When the (11-20) surface of NaBiS2 in R-3m (8.0 Å film) is calculated with MACE-MPA-0 (machine-learned potential), the specific surface energy is 0.36 J m-2.

We ran MACE-MPA-0 (machine-learned potential) on tantala (010) in Cmmm (film thickness 6.5 Å) and found that its specific surface energy is 0.70 J m-2.

We ran DFT (PBEsol) on rutile ruthenium(IV) oxide (001) (film thickness 9.3 Å) and found that its specific surface energy is 1.96 J m-2.

We ran DFT (PBEsol) on the (001) surface of C54 TiSi2 in Fddd (4.2 Å film) and found that its specific surface energy is 2.06 J m-2.